We ran DFT (r2SCAN) on reedmergnerite (NaSi3BO8) and found that its electronic permittivity by r2SCAN is 2.46.

We ran DFT (r2SCAN) on TlBaOBr (C2/m) and found that its electronic permittivity by r2SCAN is 3.88.

When chalcopyrite CuAlS2 (I-42d) is calculated with DFT (r2SCAN), the electronic permittivity by r2SCAN is 6.00.

When barytocalcite BaCa(CO3)2 is calculated with DFT (r2SCAN), the electronic permittivity by r2SCAN is 2.73.

When TlBiCl6 (C2/m, No. 12) is calculated with DFT (r2SCAN), the electronic permittivity by r2SCAN is 4.74.

When SrBr2·2H2O (C2/c, No. 15) is calculated with DFT (r2SCAN), the electronic permittivity by r2SCAN is 3.01.

When VO(AsO4) (P4/n, No. 85) is calculated with DFT (r2SCAN), the electronic permittivity by r2SCAN is 4.45.

When tetragonal LaOF (P4/nmm) is calculated with DFT (r2SCAN), the electronic permittivity by r2SCAN is 3.39.

We ran DFT (r2SCAN) on BaHfSi3O9 (P-6c2) and found that its electronic permittivity by r2SCAN is 2.82.

We ran DFT (r2SCAN) on BaZn(CO3)2 (R-3, No. 148) and found that its electronic permittivity by r2SCAN is 2.90.

When defect chalcopyrite HgAl2Se4 (I-4, No. 82) is calculated with DFT (r2SCAN), the electronic permittivity by r2SCAN is 6.44.

When portlandite (Ca(OH)2) is calculated with DFT (r2SCAN), the electronic permittivity by r2SCAN is 2.56.